Computed values

According to r2SCAN, monoclinic Mo$_{2}$FeS$_{4}$ in C2/c has a shear modulus of 59.8 GPa, a Young's modulus (Y) of 150 GPa, a ν of 0.25, a calculated density of 5.42 g/cm^3, a B of 98.4 GPa and a universal elastic anisotropy index of 0.59. At the r2SCAN+U level, LiFe(SO4)2 in P21 shows an electron effective mass m$_{n}$* (density of states) of 25 m0, an effective density of states for electrons at T = 300 K of 3.1e+21 cm^-3, an energy offset of the next same-spin conduction band of 0.04 eV, a hole effective mass of 4.0 m0, a m*$_{DOS}$,h of 4.7 m0 and a VB effective density of states at 300 K of 2.6e+20 cm^-3. At the r2SCAN level, orthorhombic BeNbTaB in Amm2 shows a worst-axis ρ$_{0λ}$ of 17.5 ×10⁻¹⁶ Ω m². According to r2SCAN+rVV10, orthorhombic CuLa$_{2}$KS$_{4}$ in Cmcm has an occupied Cu 3d band center relative to the valence band maximum of -1.51 eV, a number of electrons in occupied 3p states per S atom of 4.8 and an occupied S 3p band center relative to the valence band maximum of -2.45 eV.